Calculated properties

compound; symmetry; case; functional; result
MoSe2; -; sheet; GGA-PBE; electron affinity 3.75 eV
PtNiCo2Ge2Si2; #99; 2/2 superlattice; GGA-PBEsol; magnetic moment 0.03 μB/atom
ZrTe2; -; sheet; PBE+D3(BJ); calculated band gap 0.00 eV
GeSb2Se4; -; isolated sheet, two monolayers in the same orientation, selenium above selenium; rev-vdW-DF2; "lattice constant a 3.991 Å; mean distance to the nearest neighbour 2.786 Å; height between the outermost atoms 24.61 Å; spacing of the two layers' centres 14.10 Å"
V2NbHfTa2C4; #6; 1/1 superlattice; GGA-PBEsol; density of states within about 0.4 eV of the Fermi level 0.335 states/eV per atom
titanium diselenide; -; isolated sheet, two monolayers in the same orientation, selenium above titanium; WC; calculated smallest direct gap 0.575 eV
SnSSe; -; isolated sheet, two monolayers in the same orientation, sulfur above selenium; HSE03; calculated band gap 1.11 eV
ordered In0.5Ga0.5P0.5Sb0.25As0.25; #156; 1/1 superlattice; GGA-PBEsol; formation energy -0.15 eV/atom
HfSeTe; -; isolated sheet; LDA; density of states within about 0.2 eV of the Fermi level 0.244 states/eV per atom
ordered Sn0.5Ge0.5Se0.25S0.25Te0.5; #6; 1/1 superlattice; rev-vdW-DF2; "mean distance from Se to its 3 nearest neighbours 2.698 Å; mean distance from S to its 3 nearest neighbours 2.579 Å"
HfZrH4; R-3m; -; PET-MAD-S 1.6 (machine-learned potential); volume 9.0 Å³/atom
ZrHfCN; #6; 2/2 superlattice; GGA-PBE; formation energy -1.38 eV/atom